DFT results

r²SCAN+rVV10 gives a free-standing (111) film of 5 cation layers cut from polar orthorhombic (Pca21) HfO2 (polar axis c, with 1 H2O taken up on each face per 45 Å² cell) (remark: the same calculation in HSE06 missed its lab check; sensitive to the arrangement of H; the k-mesh can miss a band edge) a bulk-referenced ionization potential of the positively polarized surface of 6.30 eV and an ionisation potential from the bulk valence band maximum at the negatively polarised face of 8.35 eV.
one-shot HSE06 on r²SCAN+rVV10 orbitals and geometries predicts that a vacuum-separated ZrO2 (010) slab containing 2 cation planes and constructed from the non-centrosymmetric orthorhombic structure (space group Pca2_1) (P ∥ c, 2 H2O(ads) per face, 27 Å² cell) (remark: not checked against measurements; sensitive to the arrangement of H; the k-mesh can miss a band edge) has a two-surface average ionization energy (IE) of 8.08 eV, an E_vac − E_CBM averaged over both faces of 1.64 eV and a calculated Eg (counting any surface states) of 6.44 eV.
one-shot HSE06 on r²SCAN+rVV10 orbitals and geometries gives a free-standing (112) film of 12 cation layers cut from tetragonal (P42/nmc) Hf0.5Zr0.5O2 (indexed on a 3.6 × 3.6 × 5.2 Å cell, Hf and Zr in alternate planes, bare) (remark: not checked against measurements; it may have no barrier to the lower form; only metastable; the k-mesh can miss a band edge) a two-surface average ionization energy (IE) of 7.26 eV, an E_vac − E_CBM averaged over both faces of 1.95 eV and a calculated Eg (counting any surface states) of 5.31 eV.